Relaxed structures from a DFT study of SiH3SiH2 adsorbed on Si-terminated Mo5Si3(110)

They can include metastable forms and reference structures, such as a clean host or a free molecule. Learned potentials proposed many of the starting structures, and made any amorphous part.

A slab (H5Mo30Si26), relaxed in rev-vdW-DF2 with the first 21 atoms held:
61
Lattice="10.0396 0 0 -0.743 10.012 0 0 0 25" pbc="T T F"
Si 9.141 0.834 6
Si 7.344 2.503 6
Si 5.547 4.172 6
Si 3.75 5.84 6
Si 1.953 7.509 6
Si 0.156 9.178 6
Mo 6.842 0.161 7.01
Mo 1.4 1.508 7.01
Mo 3.248 3.498 7.01
Mo 7.846 4.845 7.01
Mo -0.346 6.835 7.01
Mo 4.251 8.183 7.01
Si 4.121 0.834 7.129
Si 0.527 4.172 7.129
Si 6.973 7.509 7.129
Mo 8.93 2.409 8.058
Mo 5.758 2.597 8.058
Mo 5.335 5.746 8.058
Mo 2.164 5.935 8.058
Mo 1.741 9.083 8.058
Mo 8.61 9.272 8.058
Mo 4.998 0.009 9.437
Si 0.784 0.838 9.407
Si 7.458 0.829 9.377
Mo 1.42 3.332 9.399
Si 3.875 4.162 9.398
Si 7.217 4.179 9.405
Mo 9.66 4.995 9.395
Si 0.276 7.498 9.395
Si 3.633 7.516 9.377
Mo 6.087 8.327 9.433
Mo 3.232 1.656 9.46
Mo 7.861 6.681 9.466
Mo 8.907 2.394 10.735
Mo 5.715 2.604 10.73
Mo 2.166 5.97 10.716
Mo 1.706 9.12 10.747
Mo 8.624 9.238 10.728
Mo 5.38 5.724 10.75
Si 0.52 4.195 11.613
Mo 6.788 0.1 11.72
Mo 4.267 8.197 11.735
Si 4.091 0.848 11.83
Si 6.977 7.493 11.823
Mo 1.337 1.562 11.931
Mo 3.186 3.566 11.853
Mo 7.862 4.749 11.942
Mo -0.319 6.807 11.937
Si 9.058 0.746 12.727
Si 3.759 5.883 12.746
Si 7.27 2.39 12.752
Si 5.52 4.141 12.837
Si 2.006 7.543 12.783
Si 0.16 9.186 12.83
H 9.234 6.964 13.611
H 0.914 2.064 13.708
H 8.338 4.564 13.754
Si 1.675 3.504 13.875
Si -0.207 5.229 13.909
H 2.098 3.271 15.306
H 9.606 5.604 15.352
